Computed values

When V on Al's site at the threading mixed (a+c) dislocation in AlN in P63mc (Burgers vector 1/3⟨11-23⟩, line along [0001], glide plane (1-100), lowest core structure found, one defect per 10.0 Å of line) is calculated with r²SCAN, the distance from V to its nearest atom (at the core, charge 0) is 2.00 Å, the Löwdin charge of V (at the core, charge 0) is 1.24 e, the Hirshfeld moment of V (at the core, charge 0) is 1.73 μB, the distance of its best site from the core's centre (charge 0) is 3.8 Å and the excess Voronoi volume of its best site in the clean core (charge 0) is 15.1 %.